Simulation summary

vdW-DF2 gives CrRh2S4 in Fd-3m, no. 227 a heat of formation of -0.58 eV per atom.

LDA predicts that CaGe2S3 in I4/mmm has a heat of formation of -1.00 eV per atom.

MACE-MPA-0 (machine-learned potential) gives HfMoSi2C4 in P3m1 (remark: doubtful: it relaxed to a cell whose proportions differ from the given one's by over 8%) a heat of formation of 0.10 eV per atom.

PET-OMat-S (machine-learned potential) predicts that Li7Cu in C2/m, no. 12 has a heat of formation of 0.00 eV per atom.

PET-OMat-S (machine-learned potential) predicts that ZrTi6C2N5 in Cm, no. 8 has a heat of formation of -1.53 eV per atom.

r2SCAN gives Co2Hf3Si4 in C2/m a heat of formation of -0.74 eV per atom.

PET-MAD-S 1.6 (machine-learned potential) predicts that InGa4AlAs6 in Pmm2, no. 25 has a heat of formation of -0.45 eV per atom.

RPA@r2SCAN gives Sc2SnN in P63/mmc, no. 194 a heat of formation of -1.34 eV per atom.

r2SCAN gives Cd3Be2SSe4 in R3m, no. 160 a heat of formation of -0.73 eV per atom.

AM05 predicts that Mg3ZnPb2S4Se2 in P1, no. 1 (remark: doubtful: it includes the strain energy of another functional's geometry) has a heat of formation of -0.88 eV per atom.

HSE06 gives ZnCdMnNbO6 in P1, no. 1 (FM state) (remark: doubtful: it includes the strain energy of another functional's geometry) a heat of formation of -1.96 eV per atom.

r2SCAN predicts that WRhCoCu in F-43m, no. 216 (remark: doubtful) has a heat of formation of 0.09 eV per atom.

PBEsol gives Sn2Ge5Se7 in R-3m a heat of formation of -0.29 eV per atom.

r2SCAN gives ScNiO3 in Pnma, no. 62 (remark: doubtful: the cells may be in different spin or electronic states, so their differences needn't come from the stated change) a heat of formation of -2.47 eV per atom.

AM05 gives La2FeAlSe6 in Fm-3m, no. 225 (remark: doubtful: it includes the strain energy of another functional's geometry) a heat of formation of -0.93 eV per atom.

optB88-vdW gives Pt5AgSe in P4/mmm, no. 123 (remark: doubtful: it includes the strain energy of another functional's geometry) a heat of formation of 0.08 eV per atom.

SevenNet-l3i5 (machine-learned potential) predicts that ordered Ba0.25Ca0.75O3 in C2, no. 5 has a heat of formation of -1.36 eV per atom.

SG4 predicts that WTa2Si2C5 in R3m, no. 160 (remark: doubtful: it includes the strain energy of another functional's geometry) has a heat of formation of 0.20 eV per atom.

rVV10 predicts that C10H4F2O2Se in Pnma, no. 62 has a heat of formation of -0.30 eV per atom.

vdW-DF3-opt2 gives Zr4TiC2Se in P-6m2, no. 187 a heat of formation of -0.85 eV per atom.

r2SCAN+D3(BJ) predicts that ordered ZrS1.5Se0.5 in Pm, no. 6 has a heat of formation of -1.79 eV per atom.

LAK predicts that BaRuO4 in I41/a (remark: not the ground state; doubtful: it includes the strain energy of another functional's geometry) has a heat of formation of -1.97 eV per atom.

RPA@r2SCAN gives HfPtS3Te in P3m1, no. 156 a heat of formation of -1.09 eV per atom.

RPA@r2SCAN gives MgCuNiIn in F-43m, no. 216 a heat of formation of -0.16 eV per atom.